Computed values

Task: estimate the ωB97M-V/SMD//B3LYP-D4 with no outer waters result for aqueous [IrCl4(H2O)2] (octahedral, doublet).
Answer: lowest Wiberg bond order from Ir to Cl 0.63, highest Wiberg bond order from Ir to Cl 0.70 and Wiberg bond order from Ir to water 0.29